Formula, Symmetry, System, Functional, Remark, Surface energy per unit area [J/m²]
MgTaPt2, P4/mmm, "(110) surface, 12.1 Å film", MS1, doubtful: it includes the strain energy of another functional's geometry, 2.1
Hf2Ni2GaBi, "I-42d, no. 122", "(010)-oriented surface, 8.5 Å film", r²SCAN+rVV10, -, 2.1
AuIn6Bi2, "P2/m, no. 10", "(110)-oriented surface, 7.6 Å film", WC, doubtful: it includes the strain energy of another functional's geometry, 0.4
Ba8Sr6Ir, "R-3, no. 148", "(0001)-oriented surface, 14.1 Å film", r²SCAN+D3(BJ)-ATM, -, 0.3
Ir2Rh, "Immm, no. 71", "(001)-oriented surface, 16.2 Å film", r²SCAN, -, 3.4
Zr3Pt2AuAl3, "P-62m, no. 189", "(10-10)-oriented surface, 5.9 Å film", r²SCAN, -, 2.1
Al5P3AsSb, "R3m, no. 160", "(11-20)-oriented surface, 8.0 Å film", GGA-PBEsol, -, 0.8
Rb2AgCl7, "C2/m, no. 12", "(010)-oriented surface, 10.3 Å film", HISS, doubtful: it includes the strain energy of another functional's geometry, 0.1
erbium monosulfide, "Fm-3m, no. 225", "(110)-oriented surface, 9.7 Å film", GGA-PBEsol, "not the ground state; doubtful: the cells may be in different spin or electronic states, so their differences needn't come from the stated change", 1.1
SrIrZnSn, "R3m, no. 160", "(11-20)-oriented surface, 4.4 Å film", GGA-PBEsol, -, 0.9
B5P2AsSb2, "R3m, no. 160", "(11-20)-oriented surface, 6.9 Å film", r²SCAN, -, 1.2
V3Cr4, "R3m, no. 160", "(11-20)-oriented surface, 8.1 Å film", r²SCAN+rVV10, doubtful: it includes the strain energy of another functional's geometry, 3.5
Ni2Ge3O8, "C2/m, no. 12", "(110)-oriented surface, 14.6 Å film", GGA-PBEsol, -, 1.2
Au2Al, "I41/amd, no. 141", "(001)-oriented surface, 22.8 Å film", PET-OMAD-S (machine-learned potential), -, 0.7
IrRh2Pt, "P4/mmm, no. 123", "(110)-oriented surface, 3.8 Å film", HSEsol+SOC, doubtful: it includes the strain energy of another functional's geometry, 2.9
AuAsTe, C2/m, "(100) surface, 11.5 Å film", GGA-PBEsol, -, 0.5
MgCuP, "F-43m, no. 216", "(110)-oriented surface, 4.1 Å film", N12-SX, doubtful: it includes the strain energy of another functional's geometry, 0.8
Rb2Te5, "C2/m, no. 12", "(001)-oriented surface, 5.1 Å film", PET-MAD-S 1.6 (machine-learned potential), -, 0.2
Sc5S2, "C2/c, no. 15", "(001)-oriented surface, 12.4 Å film", GGA-PBEsol, -, 1.4
YNiIn2, "Cmcm, no. 63", "(001)-oriented surface, 7.3 Å film", mBEEF, doubtful: it includes the strain energy of another functional's geometry, 1.3
PdNiAu2Sn6, "P21/c, no. 14", "(010)-oriented surface, 6.4 Å film", GGA-PBEsol, -, 0.6
FePt3Ni4, "Immm, no. 71", "(010)-oriented surface, 9.4 Å film", EAM (force field), -, 2.5
Ba2PbF6, "Immm, no. 71", "(100)-oriented surface, 8.6 Å film", DFT-LDA, doubtful: it includes the strain energy of another functional's geometry, 0.6
TaNiGa, "P-6m2, no. 187", "(11-20)-oriented surface, 4.1 Å film", GGA-PBEsol, -, 2.1
ScPdSi, P-6m2, "(11-20) surface, 6.3 Å film", HSE, doubtful: it includes the strain energy of another functional's geometry, 1.7
Sc5Cu4Al, "P4/mmm, no. 123", "(101)-oriented surface, 12.6 Å film", BEEF-vdW, doubtful: it includes the strain energy of another functional's geometry, 1.6
Y3Sc2InN6, Cmmm, "(010) surface, 21.3 Å film", GAM, doubtful: it includes the strain energy of another functional's geometry, 0.8
InSeO3F, "P21/m, no. 11", "(100)-oriented surface, 8.4 Å film", HSE, -, 0.4
NbWMo3, "I4mm, no. 107", "(100)-oriented surface, 6.3 Å film", GGA-PBEsol, "doubtful: the cells may differ in a second way, such as a distortion that only some of them made, so their differences needn't come from the stated change", 3.7
Heusler ErPd2In, -, "(110)-oriented surface, 9.4 Å film", r²SCAN, -, 1.0
Ni2AgCuAl6, "P3m1, no. 156", "(11-20)-oriented surface, 4.1 Å film", r²SCAN, -, 1.4
NiAs-type AlP, P63/mmc, "(10-10) surface, 15.5 Å film", PET-OMat-S (machine-learned potential), -, 0.9